DFT results

According to DFT-HSE06, O on P's site next to a vacancy of Ga in zinc-blende GaP (F-43m) (charge 0, spin 1, about C3v symmetry, nucleus: P with 3 Ga at 2.34 to 2.36 Å, with the most spin, mean of 3 alike) (remark: the isotropic part lacks core polarization) has a ³¹P Fermi contact hyperfine constant of 250 MHz and an axial hyperfine parameter b of phosphorus-31 (with A∥ = a + 2b) of 77.5 MHz.